Computed values

With r²SCAN, we obtain for the (010) surface of Ca2CrN3 (space group P-1) (ending in Ca over N) (remark: The ionisation energy lies outside the usual range, so it may be wrong) a lowest empty surface level below the bottom of the conduction band of 0.31 eV and a half the trace of the surface stress tensor (tensile positive) of 1.3 N/m.
With r²SCAN, we obtain for the (010) facet of BeGeAsP (space group Cc) (GeAs termination above BeP) a lowest empty surface level below the bottom of the conduction band of 0.42 eV and a half the trace of the surface stress tensor (tensile positive) of 0.6 N/m.